1. diamond cubic Si (Fd-3m), Cd on Si's site, charge +1, spin 3/2, about Td symmetry, nucleus: Cd with 4 Si at 2.58 Å, part of the defect and with the most spin: r2SCAN on HSE06 geometries net spin within the atom's Voronoi cell 0.314 electrons
2. 4H-SiC, complex formed by P at the Si position and a C vacancy defect, 4H polytype, charge 0, spin 1/2, on the quasi-cubic site of C and the quasi-cubic site of Si, about Cs symmetry, nucleus: Si with 4 C at 1.88 to 1.89 Å, 3.06 Å from the atom with the most spin, mean of 2 alike: PBEsol on HSE06 geometries net spin within the atom's Voronoi cell 0.019 electrons
3. monoclinic HfO₂, B interstitial, charge -2, spin 1/2, about C1 symmetry, nucleus: Hf with 7 O at 2.12 to 2.34 Å and 1 B at 2.26 Å, 2.26 Å from the atom with the most spin: DD-PBE0 on HSE06 geometries (remark: this charge is never the stable one) net spin within the atom's Voronoi cell 0.036 electrons
4. beta-Ga₂O₃, complex formed by F at the O position and N at the O position, charge +1, spin 1/2, on the O site with 3 Ga at a mean 1.91 Å and the O site with 3 Ga at a mean 1.87 Å, about C1 symmetry, nucleus: F with 2 Ga at 1.92 to 2.17 Å, part of the defect, 2.89 Å from the atom with the most spin: DFT-HSE06 net spin within the atom's Voronoi cell 0.002 electrons, site-projected net spin of p character (PAW sphere) 0.001 electrons